First-principles data

compound & space group & functional & remark & result \\
\hline
LiAlGe & F$\bar{4}$3m & the RPA on formation and cohesion (on r2SCAN's orbitals) & - & compound formation energy from RPA total energies -0.40 eV atom⁻¹; RPA atomization energy per atom 3.24 eV atom⁻¹ \\
LiCuIn$_2$Se$_4$ & I$\bar{4}$ & the RPA on formation and cohesion (on r2SCAN's orbitals) & from fcc In & compound formation energy from RPA total energies -0.796 eV atom⁻¹ \\